[rev-vdW-DF2] β-Si3N4(0001) (NH2: 6.0 nm⁻², NH: 6.0 nm⁻²), band of the symmetric Ru-C stretch of C bonded to O and Ru (one mode per cell) at the reacting site after the step Ru(chd)(CO)3 → Ru(chd)(CO)2* + CO (chd = 1,3-cyclohexadiene), 1.5 nm² surface cell (remark: such values missed their lab check in r2SCAN+rVV10; the product may have lower forms; less sure, as it couples to atoms that were held): harmonic vibrational wavenumber ν̃ = 484 cm⁻¹
[r2SCAN] amorphous In-Ga-Zn oxide (In:Ga:Zn = 3:2:1), Ga atom (bonded to 4 O; 3.22 Å from the defect) at interstitial H (charge -1; as a hydroxyl; nearest metals Zn at 2.4 Å, Zn at 2.6 Å, Ga at 2.7 Å, In at 2.7 Å and In at 3.0 Å) (remark: such values missed their lab check; a learned potential made the glass; metals trap two of the electrons, and in HSE06 such forms are almost never as stable as charge +1; includes a lasting rearrangement of the glass): ⁷¹Ga quadrupole coupling constant (C_Q) = 7.0 MHz, ηQ = 0.72
[DD-PBE0 + transition-state theory with r2SCAN prefactors] H_i defect in amorphous In-Ga-Zn oxide, cation ratio In:Ga:Zn = 1:3:2 (remark: a learned potential made the glass; the activation energy is too high, to judge by measurements): sample-to-sample standard deviation of the diffusion activation energy, charge +1, 100–400 °C = 0.16 eV
[HSE06] interstitial C near the interface of nitrided SiO2 on the polar faces of 4H-SiC, 1.8 Å into the amorphous SiO2 from interface 1, the Si face, (0001), of 4H-SiC against nitrided SiO2, bonded to 1 C + 1 H at charge +2, bonded to 1 C + 2 Si at charge -2 (remark: one site in one model; its rebonding leaves an atom further out short of a bond; the defect moves or rebonds away from this site; not converged with the cell's size; this method missed its lab check; includes rebonding): mass-weighted structural difference between the equilibrium geometries in charge states +2 and 0 = 16.1 amu^½ Å
[RPBE] one Fe adatom at the triangular-microfaceted B step of the Rh(111) surface: step attachment energy at the ascending step edge, relative to the terrace (negative if bound to the step) = -0.651 eV
[binary-encounter-Bethe (BEB) theory on G0W0 levels//ωB97X-D3(BJ)] gaseous SiCpH2, name: (cyclopentadienyl)dihydridosilicon (remark: not checked against measurements): ⟨σ_ion v⟩ for Maxwellian electrons at kT_e = 2 eV = 8e-16 m³/s, ⟨σ_ion v⟩ for Maxwellian electrons at kT_e = 3 eV = 5.1e-15 m³/s, ⟨σ_ion v⟩ for Maxwellian electrons at kT_e = 5 eV = 2.8e-14 m³/s, ⟨σ_ion v⟩ for Maxwellian electrons at kT_e = 10 eV = 1.3e-13 m³/s
[binary-encounter-Bethe (BEB) theory on Hartree-Fock orbitals with an ωB97M-V threshold] gaseous Co(EtCp), name: (ethylcyclopentadienyl)cobalt (remark: not checked against measurements): ⟨σ_ion v⟩ for Maxwellian electrons at kT_e = 2 eV = 1.3e-15 m³/s
[ωB97X-D3(BJ)] entrance-channel complex of the gas-phase InCl3 + Si2Cl6 → In(SiCl3)Cl2 + SiCl4 silylation, multiplicity = 1: ΔS(298 K, 1 bar) relative to separated reactants = -156.5 J/(mol K), internuclear distance R(In–Cl) of the additional bond between the two reactant fragments = 2.71 Å, MBO of the extra In–Cl bond between the two reactants = 0.28, net Hirshfeld charge on the first reactant moiety = -0.20 e
[RPBE//r2SCAN+rVV10] fluorinated α-Al2O3(0001), with 10.2 F per nm², ligand transfer F* + BCl3 → Cl* + BFCl2, which hands Cl to a top Al atom (originally bonded to 2 O and 2 F; already with 2 Cl in place of as many F), 1.37 nm² cell (remark: not checked against measurements; the starting surface has a lower form): adsorption energy of the reactant in the initial state, negative when bound = 0.43 eV
[rev-vdW-DF2] silver replacing one titanium atom 0.6 Å below the C54 TiSi2(131) surface terminated by silicon and titanium, indexed with a < b < c (remark: this method missed its lab check on pure metals): E_sub (Ag replacing Ti, solid Ag and Ti as references) = 2.15 eV, ΔE_seg (this site minus the equivalent site at 4.6 Å depth) = -0.86 eV
[r2SCAN] amorphous In-Ga oxide (In:Ga = 1:5), Ga atom (bonded to 4 O; 3.45 Å from the defect) at interstitial H (charge -1; as H on metal; nearest metals In at 1.8 Å, In at 2.0 Å, Ga at 2.8 Å, Ga at 2.8 Å and In at 3.2 Å) (remark: not checked against measurements; a learned potential made the glass; usually not the lowest form at this charge; includes a lasting rearrangement of the glass; without the cell's charged background, about 0.2 eV higher per unit of positive charge; with the core hole its sign may differ): initial-state Ga 1s binding energy relative to the average for gallium in the defect-free film = 0.22 eV, initial-state Ga 1s core-level shift (CLS) from the same atom's binding energy in the pristine structure = 0.13 eV
[r2SCAN ΔSCF on r2SCAN+rVV10 geometries] bare h-La2O3(0001), N atom (bonded to 2 O and La of the surface) of reacted NF3 (split into NO (with O from the slab, on La and O) and 3 × F (on La)), surface coverage 0.83 nm⁻² (remark: not checked against measurements; other products may be lower): N 1s initial-state shift vs. N bound to 3 F in NF3(g) = -3.44 eV
[harmonic transition-state theory on optB88-vdW//rev-vdW-DF2] reaction Ru(acac)2(CO)2* + O* → Ru(acac)(CO)2* + CH3C(O)2CHC(CH3)O* on Ru(10-15), acac: acetylacetonate (remark: the same calculation in rev-vdW-DF2 missed its lab check on barriers; the barrier may be far too high, as the path may not begin at the reactant's lowest pose; DFT didn't follow the whole path): log10 of the forward reaction rate per site in s⁻¹ at unit coverages and 200 °C = -3.4, log10 of the forward reaction rate per site in s⁻¹ at unit coverages and 300 °C = -0.5, log10 of the forward reaction rate per site in s⁻¹ at unit coverages and 400 °C = 1.5
[non-spin-polarized r2SCAN+rVV10//rev-vdW-DF2] reaction Al(CH3CH(CH2)CH3)* → Al* + CH3CH(CH2)CH3* on RuAl(110) (remark: the same calculation in rev-vdW-DF2 missed its lab check; these minima needn't be the lowest): ΔE‡_fwd relative to the local minimum adjoining the TS on the reactant side = 0.571 eV, reverse barrier from the local minimum just after the transition state = 0.373 eV
[HSE06-D3(BJ) on r2SCAN+rVV10 geometries] bilayer of boron phosphide on MoSSe (S-Mo-Se from the bottom) midway between AbA Bc and AbA Ca stacking, registry given bottom first, anions in caps, strained to a shared lattice constant a (remark: not checked against measurements; sensitive to the layer spacing, which this method didn't relax): relative energy with respect to AbA Bc stacking = 38.91 meV per unit cell
[r2SCAN] amorphous In-Ga-O with In:Ga = 2:1, O atom (bonded to 3 In and 1 Ga; 3.25 Å from the defect) at interstitial H (charge -1; as a hydroxyl; nearest metals In at 2.6 Å, In at 2.8 Å, In at 2.8 Å, In at 2.8 Å and Ga at 2.8 Å) (remark: not checked against measurements; a learned potential made the glass; metals trap two of the electrons, and in HSE06 such forms are almost never as stable as charge +1; includes a lasting rearrangement of the glass; without the cell's charged background, about 0.2 eV higher per unit of positive charge; with the core hole its sign may differ): initial-state O 1s binding energy relative to the average for oxygen in the defect-free film = 0.08 eV, initial-state O 1s core-level shift (CLS) from the same atom's binding energy in the pristine structure = -0.09 eV
[rev-vdW-DF2 on r2SCAN+rVV10 geometries] free-standing monolayer 1H-MoS2 with one Re_Mo substitutional defect and one adsorbed Hf atom (remark: the same calculation in r2SCAN+rVV10 missed its lab check; a lower state that displaces an atom of the sheet isn't counted): E_ads at the most favorable site, referenced to the isolated atom, positive for binding = 4.33 eV, ΔE_min (ref. adatom on pristine sheet) = -1.71 eV
[PBEsol] Cl diffusion along the coincidence interface of Cu(111) with bcc Ta(110), coincidence lattice with 14:10 surface cells, θ = 10.2°, ε(Ta) = 3.1%, -2.7% (remark: the same calculation in r2SCAN missed its lab check; an idealized interface): Q along [-101] (formation + migration) = 2.10 eV, Q along [1-21] (formation + migration) = 2.10 eV, activation energy in the easiest direction minus the bulk value = 0.50 eV, Qgb − Qv + E_seg (minimum over directions, E_seg < 0 for segregation) = -0.77 eV
[LAK on r2SCAN geometries] amorphous Ga-Zn-O with Ga:Zn = 5:1, O atom (bonded to 3 Ga; to 3 Ga and 1 Zn without the defect; 3.09 Å from the defect) at an O vacancy (charge +2; the missing O was bonded to 2 Ga and 1 Zn; nearest metals Zn at 2.2 Å, Ga at 2.4 Å, Ga at 2.9 Å, Zn at 3.3 Å and Ga at 3.3 Å) (remark: such values missed their lab check; a learned potential made the glass; includes a lasting rearrangement of the glass): ¹⁷O QCC (C_Q) = 3.97 MHz
[r2SCAN molecular dynamics] non-crystalline SiO2 with Si-CH3 groups at 4.1 per nm², one impact of a neutral 25 eV H atom, normal incidence, trajectory passing 0.98 Å from a H atom 1.2 Å above the top and 1.54 Å from a H atom 1.4 Å above the top, slab at 0 K, depth measured down from the host's highest atom, negative above it (remark: one trajectory, not a mean; a learned potential made the glass): distance from the projectile to the nearest atom at 24.1 fs = 3.16 Å
[r2SCAN] V_O in amorphous Ga-Sn-Zn-O (Ga:Sn:Zn = 1:2:4 at. ratio) (remark: a learned potential made the glass; not checked against measurements): SD over sites of the lowest one-hop vacancy diffusion barrier, charge state +2 = 0.36 eV
[r2SCAN ΔSCF on r2SCAN+rVV10 geometries] bare Ge(100), with buckled dimers (p(2×2)), C atom (bonded to H and 2 C; one of 3 alike) of intact adsorbed pyridine, coverage 0.78 per nm² (remark: not checked against measurements; less sure, as electrons probably drifted into a level that the hole pulls down): C 1s core-level shift relative to C bonded to H and 2 C in gas-phase pyridine, averaged over 3 such atoms = -0.47 eV, final-state (screening) part of the C 1s shift (relative to C bonded to H and 2 C in gaseous pyridine, a mean over 3 such atoms) = -2.07 eV
[r2SCAN] a-InGaZnO (In:Ga:Zn = 2:1:3), O atom (bonded to 1 In and 3 Zn; 3.43 Å from the defect) at an O vacancy holding one H (charge +1; as H on metal; the missing O was bonded to 3 In and 1 Zn; nearest metals In at 2.0 Å, Zn at 2.3 Å, In at 2.4 Å, In at 2.5 Å and Zn at 2.8 Å) (remark: not checked against measurements; a learned potential made the glass; without the cell's charged background, about 0.2 eV higher per unit of positive charge; with the core hole its sign may differ): initial-state O 1s binding energy relative to the average for oxygen in the defect-free film = 0.46 eV, initial-state O 1s core-level shift (CLS) from the same atom's binding energy in the pristine structure = 0.23 eV
[ωB97M-V/SMD//B3LYP-D4] aq. H2O2 oxidation of Cd(OH)(H2O)2-TeH (Cd-Te bond, CdTe cluster model), 3 additional explicit water molecules, 1 M etchant, stepwise oxidation (remark: this method missed its lab check; a structure keeps a stray imaginary mode; probably too high, as this functional overestimates saddles with a long O-O bond; includes the metal's uptake of water; the metal may hold too few waters): electronic energy of the first transition state relative to the separated reactants (Te-O forms, O-O breaks and H transfer) = 24.7 kJ/mol